Compound & Symmetry & Case & Theory & Remark & Result \\
\hline
α-Al2O3 & R-3c & Ge on Al's site next to Mg on Al's site, charge 0, atom: Ge with 6 O at 1.88 to 1.92 Å, part of the defect & r²SCAN & - & Bader charge of Ge (ground state) 2.53 e \\
diamond cubic Si & Fd-3m & Ag on Si's site, charge +1, spin 1, about Cs symmetry, nucleus: Si with 4 Si at 2.34 to 2.38 Å, 6.09 Å from the atom with the most spin & HSE06 & the ground state is unsure; the isotropic part lacks core polarization & isotropic ²⁹Si hyperfine coupling a -3.26 MHz; axial ²⁹Si hyperfine coupling b (A∥ = a + 2b) -1.27 MHz \\
TaC (tantalum monocarbide) & No. 225 & Sb$_{\mathrm{C}}$ & optB86b-vdW on r2SCAN geometries & not checked against measurements; may not be converged with the cell's size & solution energy (against bulk Sb and diamond) 8.22 eV \\
zinc-blende indium(III) phosphide & - & S$_{\mathrm{P}}$-P$_{\mathrm{In}}$ complex, charge +1, C3v symmetry, local vibrational mode: the 3rd highest of 6 found about its light atoms, 2-fold degenerate, in a phonon gap & r²SCAN & its lab check passed, but had no case like this; further local modes may be missing & harmonic wavenumber 282 cm-1; harmonic wavenumber (64-site cell, one k-point) 282 cm-1; harmonic wavenumber (³⁴S in place of ³²S at the defect's S) 279 cm-1 \\
ligand-exchange pathway from MoOF$_4$ + Al(C$_2$H$_5$)$_3$ to MoO(C$_2$H$_5$)F$_3$ + Al(C$_2$H$_5$)$_2$F in the gas phase & - & - & PW6B95-D3(BJ)//ωB97X-D3(BJ) & not checked against measurements & transition-state enthalpy at 298 K (relative to the separated reactants, singlet path, step 2 of 2) -70.7 kJ/mol \\
RuH$_2$(PF$_3$)$_4$* → RuH(PF$_3$)$_4$* + H* step on Al-terminated RuAl(100) at a C$_2$H$_5$ precoverage of 4.3 nm⁻² & - & 1.61 nm² cell & harmonic transition-state theory on optB88-vdW//rev-vdW-DF2 & the same calculation in rev-vdW-DF2 missed its lab check on clean surfaces' barriers; an adsorbed state may be short-lived; only a state on top of the layer, and a chemisorbed one may have been missed; the program warned about an electronic state; may be too fast, as any rise to the separated fragments isn't counted & log10 of the forward rate constant in s⁻¹ (200 °C) 0.9; log10 of the forward rate constant in s⁻¹ (300 °C) 3.0; log10 of the forward rate constant in s⁻¹ (400 °C) 4.4 \\
GeS$_2$ with an amorphous structure & - & reaction Ge-S + H2S → Ge-SH + H-S of one molecule with one Ge-S bond, at one 2.21 Å bond picked as typical, with the attacked Ge bonded to 4 S, and the leaving S to 2 Ge at an angle of 98° to the bond, with the molecule beside it, before it reacts & r2SCAN+rVV10 & a learned potential made the glass & Bader charge of the attacked Ge 1.35 e; Bader charge of the leaving S -0.71 e; Bader charge of the molecule's S 0.03 e; Bader charge of the transferred H -0.02 e \\
Cu on Si's site near the interface of pseudomorphic Si0.75Ge0.25 on Si(001) & - & 2.0 Å into the Si from interface 1, at a site bonded to 4 Si & HSE06 & one site in one model; one charge is only metastable & transition level above valence band of Si (-2/-3) 1.34 eV; transition level below conduction band of Si (-2/-3) -0.21 eV \\